Crystal; Symmetry; Functional; Remark; Result
Y2ZnFe3; R-3m; r²SCAN; doubtful; "shear modulus (VRH average) 23.14 GPa; VRH Young's modulus 63.17 GPa; elastic stiffness coefficient c11 111.2 GPa; elastic stiffness coefficient c12 76.54 GPa; elastic stiffness coefficient c13 48.21 GPa; elastic stiffness coefficient c33 133.8 GPa"
HgAlSCl; P3m1; PET-MAD-S 1.6+D3(BJ) (machine-learned potential); -; "shear modulus (VRH average) 11.95 GPa; VRH Young's modulus 30.59 GPa; elastic stiffness coefficient c11 65.68 GPa; elastic stiffness coefficient c12 22.27 GPa; elastic stiffness coefficient c13 6.01 GPa; elastic stiffness coefficient c33 30.26 GPa"
Rb4AuBr3; Cmmm; PET-OMAD-S (machine-learned potential); -; "shear modulus (VRH average) 6.77 GPa; VRH Young's modulus 17.26 GPa; ν (Hill average) 0.275; longitudinal acoustic velocity (polycrystalline average) 2.332 km s⁻¹; aggregate shear-wave velocity VS 1.300 km s⁻¹; Debye temperature (elastic) 125.7 K"
YZrSb; P4/nmm; PET-MAD-S 1.6 (machine-learned potential); -; "shear modulus (VRH average) 34.24 GPa; VRH Young's modulus 88.80 GPa; elastic stiffness coefficient c11 95.63 GPa; elastic stiffness coefficient c12 70.29 GPa; elastic stiffness coefficient c13 44.39 GPa; elastic stiffness coefficient c33 148.2 GPa"
In6AsSb5; P3m1; PET-OMAD-S (machine-learned potential); -; "shear modulus (VRH average) 20.61 GPa; VRH Young's modulus 53.32 GPa; elastic stiffness coefficient c11 72.57 GPa; elastic stiffness coefficient c12 26.83 GPa; elastic stiffness coefficient c13 26.28 GPa; elastic stiffness coefficient c33 84.06 GPa"
SrLuCo4Ge4; Cmmm; PET-OMat-S (machine-learned potential); -; "shear modulus (VRH average) 60.58 GPa; VRH Young's modulus 152.5 GPa; ω_max(Γ) of the simulation cell 289.6 cm^-1; E_mix (ref. LuCo2Ge2 and SrCo2Ge2, both I4/mmm) 26.72 meV atom⁻¹; ν (Hill average) 0.259; longitudinal acoustic velocity (polycrystalline average) 4.828 km s⁻¹"
Na3Ca3P2Sb; P-62m; PET-OMat-S (machine-learned potential); -; "shear modulus (VRH average) 26.58 GPa; VRH Young's modulus 64.52 GPa; elastic stiffness coefficient c11 69.30 GPa; elastic stiffness coefficient c12 21.76 GPa; elastic stiffness coefficient c13 18.29 GPa; elastic stiffness coefficient c33 83.19 GPa"
Al3GaP2Bi2; C2; PET-MAD-S 1.6 (machine-learned potential); -; "shear modulus (VRH average) 33.76 GPa; VRH Young's modulus 85.08 GPa; ω_max(Γ) of the simulation cell 406.1 cm^-1; E_mix (ref. Al2PBi and Ga2PBi, both I-42d) 1.005 meV atom⁻¹; ν (Hill average) 0.260; longitudinal acoustic velocity (polycrystalline average) 4.513 km s⁻¹"
Ga4PAs2Sb; Pmm2; GFN1-xTB (tight binding); -; "shear modulus (VRH average) 29.91 GPa; VRH Young's modulus 76.80 GPa; ν (Hill average) 0.284; empirically estimated Vickers hardness 4.516 GPa; longitudinal acoustic velocity (polycrystalline average) 4.507 km s⁻¹; aggregate shear-wave velocity VS 2.475 km s⁻¹"
Mo3SSe5; P3m1; rVV10; -; "shear modulus (VRH average) 27.73 GPa; VRH Young's modulus 69.80 GPa; elastic stiffness coefficient c11 146.8 GPa; elastic stiffness coefficient c12 9.12 GPa; elastic stiffness coefficient c13 29.62 GPa; elastic stiffness coefficient c33 48.50 GPa"
Al2B2AsP3; Pm; PET-OMat-S (machine-learned potential); -; "shear modulus (VRH average) 63.86 GPa; VRH Young's modulus 159.0 GPa; ω_max(Γ) of the simulation cell 683.8 cm^-1; E_mix (ref. AlBP2 and AlBAs2, both Pmn21) -17.48 meV atom⁻¹; ν (Hill average) 0.245; empirically estimated Vickers hardness 9.643 GPa"
MgSc2B6; P6/mmm; PET-MAD-S 1.6 (machine-learned potential); -; "shear modulus (VRH average) 145.5 GPa; VRH Young's modulus 330.4 GPa; elastic stiffness coefficient c11 389.0 GPa; elastic stiffness coefficient c12 61.67 GPa; elastic stiffness coefficient c13 35.44 GPa; elastic stiffness coefficient c33 323.8 GPa"